La5Ru2Pt (I4/mcm) by DFT (r2SCAN) -> density of states at the Fermi energy 0.68 per eV per atom
CrV$_{2}$MoO$_{6}$ (R3) by r²SCAN+U -> net spin moment 0.0 μ_B/atom
K$_{2}$TlGa$_{3}$I$_{6}$ (C2/m) by r²SCAN+rVV10 -> theoretical electronic band gap 2.5 eV
CsRbPdF6 (P3m1) by hybrid DFT (HSE06) -> theoretical electronic band gap 4.5 eV
CrBe$_{12}$ (I4/mmm) by DFT (r2SCAN) -> spectral position of the reflectivity minimum 540 nm, minimum reflectance of the dip 45 %
La$_{6}$PtSe$_{3}$S$_{2}$ (C2/m) by r²SCAN+rVV10 -> second-order elastic constant C$_{11}$ 143 GPa, second-order elastic constant C$_{12}$ 36.6 GPa, second-order elastic constant C$_{13}$ 41.8 GPa, second-order elastic constant C$_{22}$ 125 GPa, second-order elastic constant C$_{23}$ 72.9 GPa, second-order elastic constant C$_{33}$ 115 GPa
Co$_{2}$Ni$_{13}$ (P-1) by DFT (r2SCAN) (remark: metallic, and in good metals electrons carry most of the heat) -> bulk/shear modulus ratio 2.03, compressional wave velocity 6.27 km/s, shear wave velocity 3.42 km/s, Debye sound velocity v$_{D}$ 3.81 km/s, Debye temp. 518 K, κ$_{L}$,min 1.5 W m-1 K-1
Na3LiCrSbO6 (C2) by r²SCAN+U -> V/N 11 Å³/atom
Li$_{2}$TmScSe$_{4}$ (P2/m) by DFT (r2SCAN) (remark: 4f levels left out) -> energy above the convex hull 5 meV atom⁻¹, mass density 5.24 g/cc
LiCeF5 (I41/a) by DFT (r2SCAN) -> energy above the convex hull 0.0 meV atom⁻¹, cohesive energy of the solid 5.19 eV/atom, mass density 4.54 g/cc
V$_{12}$RuSi$_{3}$ (Pmmm) by DFT (r2SCAN) -> second-order elastic constant C$_{44}$ 92.0 GPa, second-order elastic constant C$_{55}$ 97.2 GPa, second-order elastic constant C$_{66}$ 89.4 GPa
BaLaPd$_{10}$ (Pmmm) by DFT (r2SCAN) -> unscreened Drude plasma energy 3.86 eV, smallest principal Drude plasma energy ħω_p 2.98 eV, energy of the lowest plasmon mode 7.58 eV, −ε′/ε″ (633 nm) 0.17, solar absorptance at zero transmittance 40 %, luminous transmittance T$_{lum}$ for a 10 nm thin film 24 %